Simulation summary

SOGGA predicts that SnCd₉Se₈ [R3m] (far pair) (remark: doubtful: the moment doesn't fit the electron count, so bands are partly filled on this k-mesh) has a total magnetic moment per cell of 0.998 μ_B and a largest local spin magnetic moment μ_spin of 0.136 μ_B.
GGA-PBEsol predicts that In3GaAl2AsP5 [Cm] has a V/N of 23.1 Å³ per atom.
GGA-PBEsol gives the (10-10) surface of La2Cu3Al [P63/mmc] (4.8 Å film) a surface energy γ of 1.07 J/m2.
HSE predicts that a neutral Al interstitial in In4AlN5 [Cm] (30-atom cell, from the pure elements) (remark: doubtful: it includes the strain energy of another functional's geometry) has a ΔEf of 3.40 eV.
MGGAC predicts that the (11-20) face of Ti₂CeO₆ [P-31m] (5.1 Å film) has an E_vac − E_CBM of 5.41 eV.
HSE gives the (010) surface of FeZn2 [Cmcm] (13.9 Å film) (remark: doubtful: it includes the strain energy of another functional's geometry) a surface energy γ of 1.41 J/m2.
HISS gives the (001) face of Co₄LaB₄ [P4₂/n] (5.6 Å film) a calculated electronic band gap of 0.00 eV.
HSE gives the (11-20) surface of BaGaAl [P-6m2] (8.9 Å film) a calculated electronic band gap of 0.00 eV.